DFT results

hafnium tantalum aluminum carbide (HfTaAlC) [P-6m2] | PET-OMAD-S (machine-learned potential) | ΔE relative to the P-3m1 ordered structure (0% unlike pairs): -13.25 meV atom⁻¹